First-principles data

formula, case, functional, remark, thermochemical threshold energy at 0 K [eV]
gas-phase dissociative electron attachment e⁻ + InMe(Me-amd) → InMe + Me-amd⁻, "Me-amd: N,N'-dimethylacetamidinato", B2GP-PLYP-D3(BJ)//ωB97X-D3(BJ), not checked against measurements, 0.28